Computed values

* C19H18N2O in #9: r2SCAN + SOC valence spin splitting 0.00 meV, conduction spin splitting 0.00 meV
* K2CdBe2S4 in #12: r2SCAN shifted to the HSE06 gap onset of direct absorption at 1 per μm 4.10 eV, calculated onset above band gap 0.73 eV, onset of direct absorption at 10 per μm 4.70 eV, direct absorption at 589 nm 0.00 per μm, efficiency of an ideal solar cell 0.5 μm thick by direct absorption 0.4 %
* Ti2Mn3Ga in #194: r2SCAN electrons per atom (filled shells, Ga 4p) 2.9, band centre from the Fermi level (filled shells, Ga 4p) -3.08 eV
* Zr2Ni4GaSb in P-3m1: r2SCAN calculated band gap with spin-orbit coupling 0.00 eV
* DyAuSn in #186: r2SCAN mean Bader basin volume (Dy) 17.4 Å³, mean Bader basin volume (Au) 27.3 Å³, mean Bader basin volume (Sn) 25.3 Å³
* Pd4P in #6: r2SCAN resistivity times mean free path along worst axis 46.5 ×10⁻¹⁶ Ω m²
* PrRh4B4 in #137: r2SCAN unscreened plasma energy of free electrons 3.57 eV, least unscreened plasma energy over polarisations 2.65 eV, sunlight absorbed by an opaque piece 43 %, daylight through a 10 nm film 24 %, mean interband ε2 from 800 to 2500 nm 34
* La2Hf2O5Se2 in #139: r2SCAN + SOC valence spin splitting 0.00 meV, valence spin splitting coefficient α 0.00 eV Å, conduction spin splitting 0.00 meV, conduction spin splitting coefficient α 0.00 eV Å
* La4YAs5 in #87: r2SCAN+rVV10 nearest neighbours (Y–As) 2.98 Å, nearest neighbours (La–As) 3.04 Å
* Sr2Ni3RhSn4 in #115: r2SCAN states at Fermi level with spin-orbit coupling 0.64 per eV per atom
* Y4Pd2Zn in #166: r2SCAN permittivity at 633 nm (ε1) -4.1, permittivity at 633 nm (ε2) 7.9
* YHf2ZrN4 in #74: r2SCAN field gradient Vzz (Y) 2.01 ×10²¹ V/m², field gradient's asymmetry (Y) 0.23, field gradient Vzz (Zr) 0.93 ×10²¹ V/m², field gradient's asymmetry (Zr) 0.56, quadrupole coupling size (Zr) 3.94 MHz, highest NQR line (Zr) 1.12 MHz